* barium cuprate (BaCuO2) in Cmcm, start: r²SCAN: G0W0@r2SCAN G0W0 quasiparticle band gap (r2SCAN starting point) 1.90 eV, smallest direct QP gap between same-spin bands from single-shot GW on r2SCAN 1.94 eV, CBM exchange splitting ΔE_ex (G₀W₀/r²SCAN) 0.00 eV, quasiparticle spin splitting of the VB edge in r²SCAN-based G_0W_0 0.00 eV
* AlMoO4 in Cmmm, start: r²SCAN: G0W0@r2SCAN G0W0 quasiparticle band gap (r2SCAN starting point) 1.44 eV, smallest direct QP gap between same-spin bands from single-shot GW on r2SCAN 1.48 eV, CBM exchange splitting ΔE_ex (G₀W₀/r²SCAN) 0.00 eV, quasiparticle spin splitting of the VB edge in r²SCAN-based G_0W_0 0.00 eV